When an In atom (neighbours O at 2.07, 2.17, 2.27, 2.32 and 2.46 Å; H at 1.75 Å; nearest metal Ga at 2.98 Å; 1.75 Å from the defect) at interstitial H (charge -1; as H on metal; nearest metals In at 1.7 Å, Ga at 2.6 Å, In at 2.7 Å, Ga at 2.8 Å and Zn at 2.8 Å) in amorphous In-Ga-Zn oxide (In:Ga:Zn = 1:4:1) is calculated with LAK ΔSCF on r2SCAN geometries (remark: not checked against measurements; a learned potential made the glass; usually not the lowest form at this charge; without the cell's charged background, about 0.2 eV higher per unit of positive charge), the ΔBE(In 3d) relative to the In mean in the defect-free film is -0.44 eV.
When a bilayer of SnSSe (S-Sn-Se from the bottom) on GaSe in AbbA AbC stacking (stacking written from the bottom layer up, anion sites capitalized, lattice mismatch fully accommodated by strain) is calculated with rev-vdW-DF2 (remark: not checked against measurements), the potential step ΔV (upper minus lower vacuum) is 254.4 mV.